First-principles data

transition-state theory on r2SCAN+rVV10 gives the reaction O-H* + GaCl3 → O-GaCl2* + HCl (first ligand exchange) on hydroxylated α-cristobalite SiO2(101) (single silanols, 4.9 OH/nm²) (1.63 nm² cell) (remark: this method missed its lab check on barriers) a lg(k/s⁻¹) for passage over the barrier from the adsorbed state at 100 °C of 3.6, a lg(k/s⁻¹) for passage over the barrier from the adsorbed state at 200 °C of 5.4, a lg(k/s⁻¹) for passage over the barrier from the adsorbed state at 300 °C of 6.6 and a lg(k/s⁻¹) for passage over the barrier from the adsorbed state at 400 °C of 7.4. transition-state theory on ωB97M-V//r2SCAN+rVV10 predicts that the reaction Ge-H* + AlMe3 → Ge-Me* + AlHMe2 (ligand's swap with surface hydrogen) on Ge(100)-(2×1), with one H on each dimer atom (1.28 nm² cell) (remark: not checked against measurements) has a common logarithm of the rate constant in s⁻¹ for the adsorbed reactant to cross the barrier at 300 °C of 0.8 and a common logarithm of the rate constant in s⁻¹ for the adsorbed reactant to cross the barrier at 400 °C of 2.5.